Simulation summary

When aqueous [Ag(CN)4]³⁻ (tetrahedral, singlet, ligand bound by 4 C; ligand, in any protonation state: cyanide) is calculated with ωB97M-V/SMD//B3LYP-D4 with no outer waters, the Wiberg bond order from Ag to the ligand's C is 0.24.